Calculated properties

Task: estimate the PBE+D3 result for a sheet of ZnGa2S4.
Answer: electron affinity (EA) 3.7 eV

Task: estimate the RPBE result for orthorhombic ordered SnS₀.₅Se₀.₅ (100) (Pmn2₁, no. 31) (film 6.2 angstroms in thickness).
Answer: calculated direct gap Eg,dir 0.824 eV